Simulation summary

Formula & Symmetry & System & Method & Remark & Result \\
\hline
Si$_{3}$N$_{4}$(0001) (β phase, NH$_{2}$: 6.0 nm⁻², NH: 6.0 nm⁻²) & - & C atom (in a molecule with no bond to the surface; bonded to 3 H and Hf) of intact adsorbed Hf(MeCp)2Me(OMe), surface concentration Γ = 0.67 nm⁻² & r2SCAN on r2SCAN+rVV10 geometries & - & Bader charge of C (ground state) -0.43 e; Bader charge of C (with the core hole, counting its charge) -1.21 e; adsorbate's gain of Bader electrons with the core hole (which overstates the charge transfer) 0.05 \\
cubic CaF$_{2}$ & Fm-3m, #225 & Ca-site Pd & DD-RSH-CAM & this charge state isn't settled & distance from the Pd atom to its nearest neighbour, F (charge -3) 2.65 Å; displacement of the Pd atom from the lattice site (charge -3) 1.14 Å; distance from the Pd atom to its nearest neighbour, Ca (charge -4) 2.85 Å; displacement of the Pd atom from the lattice site (charge -4) 1.17 Å \\
reaction Ni(CH2CHCH2)(Cp)* → Ni(CH2CHCH2)* + (Cp)* on Al/Ni-terminated NiAl(110) precovered with 5.3 CH3 per nm² & - & surface cell area 0.94 nm² & harmonic transition-state theory on rev-vdW-DF2 & this method missed its lab check on clean surfaces' barriers; the saddle has no imaginary mode on a rigid slab; a lower path may have been missed; DFT didn't follow the whole path; may be too fast, as any rise to the separated fragments isn't counted & log10 of the forward rate constant in s⁻¹ (200 °C) 0.8; log10 of the forward rate constant in s⁻¹ (300 °C) 2.8; log10 of the forward rate constant in s⁻¹ (400 °C) 4.2; log10 of the reaction probability per collision from the gas (300 °C, if the layer doesn't block it) -8.8 \\
Cu2O & Pn-3m & Cl on O's site next to interstitial H, charge 0, atom: O with 4 Cu at 1.82 to 1.96 Å, 2.0 Å from the defect & PBEsol ΔSCF on r2SCAN geometries & such values missed their lab check & core-level O 1s binding-energy shift (relative to the perfect crystal) -0.45 eV \\
surface reaction SiBr$_{3}$CH$_{3}$(a) → SiBr$_{2}$CH$_{3}$(a) + Br(a) on the Si termination of hexagonal MoSi$_{2}$(10-11) & - & - & rev-vdW-DF2 & not checked against measurements; the surface itself rearranges & reaction energy (each species adsorbed separately) -0.88 eV \\
trigonal Ta$_{2}$C & P-3m1, #164 & C-site Ir & r²SCAN & - & Bader charge of Ir -2.01 e; magnetic moment of Ir 0 μB; relaxation volume 17.8 Å³; shortest Ir-Ta distance 2.32 Å \\
gas-phase conversion of Al(CH$_{3}$)$_{3}$ to Al(CH$_{3}$)$_{2}$(PH$_{2}$) via protonolysis by PH$_{3}$ with release of CH$_{4}$ & - & - & ωB97M-V//ωB97X-D3(BJ) & - & reaction enthalpy at 298 K -46.7 kJ/mol; Gibbs energy of reaction at 100 °C and 1 bar -47.1 kJ/mol; Gibbs energy of reaction at 200 °C and 1 bar -47.5 kJ/mol; Gibbs energy of reaction at 300 °C and 1 bar -47.8 kJ/mol; Gibbs energy of reaction at 400 °C and 1 bar -48.2 kJ/mol \\
reaction Ti(N(CH3)2)2Cl2* + SiH3* → Ti(N(CH3)2)2Cl* + SiH3Cl* on Si/Ti-terminated C54-TiSi2(131) (axes a < b < c) & - & - & harmonic transition-state theory on r2SCAN+rVV10//rev-vdW-DF2 & the same calculation in rev-vdW-DF2 missed its lab check on barriers & log10 of the forward rate constant in s⁻¹ (200 °C, per site at unit coverages) -1.8; log10 of the forward rate constant in s⁻¹ (300 °C, per site at unit coverages) 1.1; log10 of the forward rate constant in s⁻¹ (400 °C, per site at unit coverages) 3.2; log10 of the backward rate constant in s⁻¹ (300 °C, per site at unit coverages) 2.6 \\
amorphous InGaO_x (In/Ga = 1/1) & - & Ga atom (bonded to 5 O; 3.17 Å from the defect) at interstitial H (charge -1; as H on metal; nearest metals Ga at 1.5 Å, In at 2.3 Å, Ga at 3.2 Å, In at 3.3 Å and Ga at 3.3 Å) & HSE06 on r2SCAN geometries & such values missed their lab check; a learned potential made the glass; usually not the lowest form at this charge & quadrupole coupling C_Q of ⁷¹Ga -19.8 MHz \\
C$_{2}$H$_{4}$* dissociation to CH$_{2}$CH* + H* at the (100) surface of rhodium & - & - & harmonic transition-state theory on r2SCAN+rVV10//rev-vdW-DF2 & the same calculation in rev-vdW-DF2 missed its lab check on barriers & log10 of the forward rate constant in s⁻¹ (200 °C) 10.9; log10 of the forward rate constant in s⁻¹ (300 °C) 11.2; log10 of the forward rate constant in s⁻¹ (400 °C) 11.4; log10 of the backward rate constant in s⁻¹ (300 °C, per site at unit coverages) 7.4; log10 of the reaction probability per collision from the gas (300 °C) 0.0 \\
amorphous GaZnO_x (Ga/Zn = 1/2) & - & Zn atom (bonded to 3 O; to 4 O without the defect; 2.82 Å from the defect) at an O vacancy with one H 3.8 Å away (charge -1; as H on metal; the missing O was bonded to 2 Ga and 1 Zn; the metals nearest to the vacant site are Zn at 1.7 Å, Ga at 1.8 Å, Zn at 2.1 Å, Zn at 2.4 Å and Zn at 2.8 Å) & r²SCAN & such values missed their lab check; a learned potential made the glass; metals trap two of the electrons, and in HSE06 such forms are almost never as stable as charge +1 & quadrupole coupling C_Q of ⁶⁷Zn 54.9 MHz; field-gradient asymmetry η 0.32 \\
hexagonal GaN & - & defect pair of Ga-site Zn and Ga-site Zn, charge 0, spin 1, about Cs symmetry, nucleus: Ga with 4 N at 1.93 to 1.95 Å, 1.93 Å from the atom with the most spin & DD-PBE0 on HSE06 geometries & probably depends on the cell's size & net spin on the atom (in its Voronoi cell) -0.005 electrons \\